Calculated properties

We ran vdW-DF2 on a tungsten substitutional on aluminum (W_Al) in 3R-copper(I) aluminate (1 out of 13) (remark: doubtful: it includes the strain energy of another functional's geometry) and found that its ΔE_sub is 6.0 eV. We ran LDA on a phosphorus substitutional on oxygen (P_O) (site 2 of 4) in mcbirneyite (copper(II) orthovanadate) (1 out of 16) (remark: doubtful: it includes the strain energy of another functional's geometry) and found that its ΔE_sub is 3.4 eV. We ran LDA on monoclinic Ni5Fe2 (C2/c) and found that its density of states within about 0.4 eV of the Fermi energy is 1.099 states/eV per atom, its spin polarization near E_F is -56.08 % and its largest single-site spin moment (m_max) is 2.673 μ_B. We ran rev-vdW-DF2 on monoclinic Mo2WTiSe4Te4 (Cm) and found that its volume per atom is 23 A^3/atom. We ran HSE06 on the (10-10) surface plane of hexagonal PdCo2 (P-62m) (slab thickness = 15.5 Å) and found that its calculated band gap E_g is 0.0 eV. When the neutral fluorine interstitial (F_i) in trigonal PbMnTeO6 (P312) (27-atom supercell, referenced to the pure elements) is calculated with r²SCAN-L (remark: not the ground state; doubtful: it includes the strain energy of another functional's geometry), the ΔE_f is 0.1 eV. We ran r²SCAN+SOC on a neutral sulfur-on-selenium antisite (S_Se) in a sheet of WNbS3Se (periodic cell with 36 atoms) and found that its density of states within about 0.4 eV of the Fermi energy is 0.406 states/eV per atom. When monoclinic CoV10 (C2/m) is calculated with r²SCAN, the density of states within about 0.4 eV of the Fermi energy is 1.209 states/eV per atom. When the (100) surface plane of tetragonal CoLaBC (P4/nmm) (slab thickness = 9.3 Å) is calculated with HISS (remark: doubtful: the cells may be in different spin or electronic states, so their differences needn't come from the stated change), the magnetic moment per atom is 0.4 μ_B/atom. We ran MACE-MPA-0 (machine-learned potential) on a neutral indium-on-scandium antisite (In_Sc) (12-fold site) in orthorhombic InSc3O2 (Pmmn) (24-atom supercell, referenced to the pure elements) and found that its ΔE_f is 2.5 eV. When a neutral missing calcium atom (v_Ca) in monoclinic Pt3CaP (C2/m) (periodic cell with 30 atoms) is calculated with MS-PBEl, the density of states within about 0.4 eV of the Fermi energy is 0.387 states/eV per atom. When a freestanding sheet of monoclinic GeSSe (P21/c) (layer count 1) is calculated with PET-OMat-S+D3(BJ) (machine-learned potential), the cleavage energy is 0.3 J/m^2. We ran AM05 on cubic perovskite strontium metasilicate and found that its calculated width of the largest electronic gap close to E_F is 2.990 eV and its calculated HOMO-LUMO gap is 2.990 eV. We ran PET-OMat-S (machine-learned potential) on monoclinic NiKCs3O4 (Cm) and found that its volume per atom is 25 A^3/atom. When the (110) surface plane of cubic InZnScMg (F-43m) (slab thickness = 16.8 Å) is calculated with PBEsol, the surface energy per unit area is 1.0 J/m^2. We ran PBEsol on a thallium substitutional on indium (Tl_In) (site 2 of 2) in rhombohedral InBi3O6 (R-3) (1 out of 4) and found that its calculated width of the largest electronic gap close to E_F is 1.770 eV and its calculated HOMO-LUMO gap is 1.770 eV. When the (100) surface plane of tetragonal Ba4SbTe2Cl (I4/mmm) (slab thickness = 3.4 Å) is calculated with PBEsol, the ionization energy is 3.0 eV. When a neutral missing arsenic atom (v_As) (next to 3 Al and 1 In) in rhombohedral AlInAsSb (R3m) (32-atom supercell, referenced to the pure elements) is calculated with PBEsol, the ΔE_f is 2.9 eV. When the neutral hydrogen interstitial (H_i) in orthorhombic Sc5Ge3 (Fmmm) (Ge-rich environment, 32 atoms per supercell) is calculated with r²SCAN, the ΔE_f is -1.1 eV. When a neutral P vacancy in RhP3 (Im-3) (32-atom cell) is calculated with r²SCAN, the average nearest-neighbor outward relaxation at the defect site is 0.050 Å and the largest displacement of a host atom is 0.322 Å. We ran HSE06 on a bromine substitutional on fluorine (Br_F) (site 2 of 6) in monoclinic TiBa2OF6 (Cc) (1 out of 24) and found that its calculated width of the largest electronic gap close to E_F is 4.853 eV and its calculated HOMO-LUMO gap is 4.853 eV. When a selenium substitutional on nitrogen (Se_N) in δ′-dititanium nitride (I41/amd) (1 out of 10) is calculated with r²SCAN, the density of states within about 0.4 eV of the Fermi energy is 0.513 states/eV per atom. We ran HSEsol on orthorhombic Sn3Ga3Ag2 (C222) (remark: doubtful: it relaxed to a cell whose proportions differ from the given one's by over 8%) and found that its calculated band gap E_g is 0.0 eV. We ran SevenNet-0 (machine-learned potential) on rhombohedral Sn2VNb4 (R-3m) and found that its lowest Γ-point phonon frequency excluding acoustic modes (imaginary reported as negative) is 64.45 1/cm. When the (010) surface plane of monoclinic Al2In2PSb3 (Cm) (slab thickness = 8.7 Å) is calculated with HSE06, the ionization energy is 5.3 eV. We ran r²SCAN on Au7Al3 (P63mc) and found that its unit-cell parameter a is 8.325 Å and its unit-cell edge length c is 5.889 Å. When monoclinic Nb4TaSe2S2 (C2/m) is calculated with r²SCAN, the unit-cell parameter a is 13.73 Å, the b-axis lattice constant is 3.379 Å and the unit-cell edge length c is 9.566 Å. We ran r²SCAN on Ta2VFe3 (P63/mmc) (remark: doubtful: it includes the strain energy of another functional's geometry) and found that its heat of formation is -0.1 eV/atom. We ran r²SCAN on a neutral silicon-on-aluminum antisite (Si_Al) in tetragonal AlYSi (I41md) (periodic cell with 30 atoms) and found that its average nearest-neighbor outward relaxation at the defect site is -0.035 Å and its largest displacement of a host atom is 0.059 Å. We ran HISS on the (110) surface plane of tetragonal Cr4Mo3 (I4/mmm) (slab thickness = 8.4 Å) and found that its vacuum work function is 4.8 eV. We ran PBEsol+D3(BJ) on monoclinic Bi2AgS3Cl (P21/m) and found that its calculated band gap E_g is 0.6 eV. When the (100) surface plane of tetragonal Y4SiSe3 (I4/mmm) (slab thickness = 8.6 Å) is calculated with r²SCAN+SOC, the vacuum work function is 2.8 eV.